Computed values

DFT (r2SCAN) run on BaW₆Br₃Cl₁₁ [P31c, no. 159] finished: bulk modulus = 13 GPa
DFT (PBEsol) run on Ca₂Y₆SbSe₇ [Fm-3m, no. 225] finished: bulk modulus = 75 GPa
DFT (r2SCAN) run on Lu₂ZrN₃ [P-3m1, no. 164] finished: bulk modulus = 214 GPa
r2SCAN+U run on CoAl(BO3)2 [P2/c] finished: bulk modulus = 233 GPa
DFT (r2SCAN) run on Ta₃Nb₃Sn₂ [Pmm2, no. 25] finished: bulk modulus = 182 GPa
DFT (r2SCAN) run on EuPdIn₂ [Cmcm, no. 63] finished: bulk modulus = 64 GPa
DFT (r2SCAN) run on Li3Pd4Be16Al [I-42m] finished: bulk modulus = 128 GPa
r2SCAN+U run on Nb₅V₄O₁₂ [Pm, no. 6] finished: bulk modulus = 142 GPa
r2SCAN+rVV10 run on BaAl2O4 [P6322] finished: bulk modulus = 97 GPa
r2SCAN+rVV10 run on Ta₂As [Pnnm, no. 58] finished: bulk modulus = 214 GPa
r2SCAN+rVV10 run on Mg3HgPo4 [Pmn21] finished: bulk modulus = 34 GPa
r2SCAN+rVV10 run on C10H17 [P-1] finished: bulk modulus = 30 GPa
DFT (r2SCAN) run on Ti3CN [C2/m] finished: bulk modulus = 197 GPa
r2SCAN+rVV10 run on PtSb₂Te₅ [P-3m1, no. 164] finished: bulk modulus = 38 GPa
DFT (r2SCAN) run on Si4C4O [P-3m1] finished: bulk modulus = 226 GPa
r2SCAN+rVV10 run on NiGeS [Pmn2₁, no. 31] finished: bulk modulus = 129 GPa
r2SCAN+rVV10 run on Hf₂O₃Se [P2₁, no. 4] finished: bulk modulus = 138 GPa
r2SCAN+U run on Fe₂Pt₂O₇ [P-1, no. 2] finished: bulk modulus = 190 GPa
DFT (r2SCAN) run on Li₃Sc₂Al₁₅ [R-3m, no. 166] finished: bulk modulus = 79 GPa
r2SCAN+rVV10 run on GaSbS [Pnma, no. 62] finished: bulk modulus = 37 GPa
DFT (r2SCAN) run on Zr2BeB3 [P-6m2] finished: bulk modulus = 209 GPa
DFT (r2SCAN) run on Pt₅Ge₂ [C2/c, no. 15] finished: bulk modulus = 193 GPa
DFT (r2SCAN) run on Ba2Al6SnTe12 [P4/n] finished: bulk modulus = 22 GPa
DFT (r2SCAN) run on AgThNTe [P4/nmm] finished: bulk modulus = 76 GPa
DFT (r2SCAN) run on LuYGaSbO7 [C2/c] finished: bulk modulus = 178 GPa
DFT (r2SCAN) run on NdAl2C2 [P-3m1] finished: bulk modulus = 150 GPa
r2SCAN+rVV10 run on Sr2RuC18H18Cl6 [P-3] finished: bulk modulus = 47 GPa
r2SCAN+rVV10 run on Fe₂RuTe₃Se₃ [P2₁2₁2₁, no. 19] finished: bulk modulus = 119 GPa
r2SCAN+rVV10 run on K₂NaSbSeS₃ [Cm, no. 8] finished: bulk modulus = 21 GPa
r2SCAN+rVV10 run on GaGeAs [P3m1, no. 156] finished: bulk modulus = 74 GPa
DFT (r2SCAN) run on Co₄AlSi₆P [P-43m, no. 215] finished: bulk modulus = 186 GPa
DFT (PBEsol) run on ScCoGa2Al11 [P4mm] finished: bulk modulus = 90 GPa